Task: estimate the r2SCAN result for KPaO₂Se [#99].
Answer: V/N 21.3 A^3/atom

Task: estimate the r2SCAN result for Zr9Ta4Pt [P63/mmc].
Answer: imaginary part of the interband dielectric function at 0.5 eV 109, imaginary part of the interband dielectric function at 0.75 eV 73, imaginary part of the interband dielectric function at 1 eV 61, imaginary part of the interband dielectric function at 1.25 eV 43, imaginary part of the interband dielectric function at 1.5 eV 29 and imaginary part of the interband dielectric function at 2 eV 20